First-principles data

r2SCAN meta-GGA gives the (100) surface of Ti2TaNbN4 [I4/mmm] (10.8 Å film) a specific surface energy of 1.35 J/m^2.